Simulation summary

Task: estimate the DFT-r2SCAN result for a sheet of Ga2SeS (+1% biaxial strain in its plane) (remark: doubtful).
Answer: valence band maximum below the vacuum level 6.31 eV

Q: What does DFT (LDA) give for TaMo5 (space group P2/m) (+3% uniaxial strain along [010])?
A: The cell volume per atom is 15.5 Å³ per atom.